First-principles data

| Compound | Symmetry | Case | Theory | Remark | Result |
|---|---|---|---|---|---|
| YScOSe2 | P4/nmm, No. 129 | calculated at 300 K | DFT (r2SCAN) | - | median mean free path of heat-carrying phonons 14 nm; thermal-conductivity-weighted median phonon group velocity 2.6 km/s; thermal-conductivity-weighted median phonon lifetime 5.8 ps |
| orthorhombic SrZrO3 | Pnma, No. 62 | O 1s core level | hybrid DFT (HSE06) | - | binding energy below the valence band edge 526.00 eV |
| wurtz-stannite Ag2CdGeS4 | - | - | DFT (r2SCAN) | signs depend on the cell's orientation | piezoelectric coefficient d15 -12.0 pC/N; piezoelectric coefficient d24 -16.6 pC/N; piezoelectric coefficient d31 -2.4 pC/N; piezoelectric coefficient d32 -7.2 pC/N; piezoelectric coefficient d33 9.0 pC/N |
| MgTiIrGa | F-43m | at 600 K | DFT (r2SCAN) | - | frequency at 50% cumulative lattice thermal conductivity 73 1/cm; frequency at 90% cumulative lattice thermal conductivity 144 1/cm |